Compound, Symmetry, Method, Lowest optical phonon at the zone centre (negative if imaginary) [cm⁻¹]
NbV5, Cmmm, r²SCAN, 137.5